Computed values

r²SCAN run on Mn2Fe(CN)6 in P-31m finished: ΔE_hull = 191 meV atom⁻¹, cohesive energy = 5.70 eV/atom, calculated density = 2.68 g/cc
r²SCAN run on Ba2Cu2Cd2S5 in C2/m finished: square root of the per-axis mean-square displacement (MSD) of Ba at 0 K = 0.041 Å, square root of the per-axis mean-square displacement (MSD) of Cu at 0 K = 0.056 Å, square root of the per-axis mean-square displacement (MSD) of Cd at 0 K = 0.046 Å, square root of the per-axis mean-square displacement (MSD) of S at 0 K = 0.055 Å